LDA (VWN) predicts that a free-standing 2D crystal of InSe (εxx = +4%, other strain components zero, x ∥ shortest lattice vector) has a directionally averaged hole effective mass (harmonic mean) of 0.688 m_0. rVV10 gives monoclinic ordered W0.5Mo0.5Te2 (space group P21/m, No. 11) a calculated electronic band gap of 0.00 eV. PET-OMat-S (machine-learned potential) predicts that La7Ni3 (space group P63mc) has a heat of formation of -0.23 eV per atom. r2SCAN+D3(BJ) predicts that HgZn3S2Se2 (space group P3m1) has an isotropic shear modulus μ (Hill approximation) of 25.87 GPa, a polycrystalline Young's modulus (Hill) of 68.89 GPa, an elastic stiffness c11 of 101.6 GPa, an elastic stiffness c12 of 52.14 GPa and an elastic stiffness c13 of 44.58 GPa. GGA-PBEsol gives cubic Pb2TiSiO6 (space group Fm-3m, No. 225) (remark: doubtful) an effective mass of electrons of 1.61 m_0. PBE0 gives hexagonal Na6SbBi (space group P-6m2, No. 187) (uniaxially strained by +2% along [0001], zero transverse strain) a calculated minimum direct energy gap of 1.122 eV. GGA-PBEsol predicts that orthorhombic Mg3SeTe2 (space group C222, No. 21) has a directionally averaged hole effective mass (harmonic mean) of 0.519 m_0. DFT-LDA gives Sr2ZrSnO6 (space group P4/mmm) an atomic volume of 13.4 Å³ per atom. GGA-PBE predicts that hexagonal ordered Sn0.5Si0.5C (space group P63mc, No. 186) has an elastic stiffness c13 of 54.09 GPa, an elastic stiffness c33 of 396.7 GPa and an elastic stiffness c44 of 92.09 GPa. SCAN gives trigonal ScGe2SbS5 (space group P3m1, No. 156) a directionally averaged hole effective mass (harmonic mean) of 0.809 m_0. GFN1-xTB (tight binding) predicts that B5P3N2 (space group R3m) has a calculated minimum direct energy gap of 0.796 eV. EAM (force field) gives hexagonal PdFe (space group P-6m2, No. 187) a lowest optical-branch frequency at the BZ center (negative for an imaginary mode) of 103.8 1/cm.